Calculated properties

We ran N12 on tetragonal PdNiSi (P4/nmm, no. 129) and found that its formation energy per atom is -0.82 eV/atom.

When tetragonal ZrNi₂SiGe (I4mm, no. 107) (3:3 superlattice) is calculated with SevenNet-l3i5 (machine-learned potential), the formation energy per atom is -0.70 eV/atom.

When orthorhombic CaUSi₄ (Pmma, no. 51) (2:2 superlattice) is calculated with mTASK (remark: not the ground state), the net magnetic moment μ is 0.43 μB/atom.

When tetragonal MgSiSb₂ (I4̄2d, no. 122) is calculated with HSE06, the atomic volume is 30.1 A^3/atom.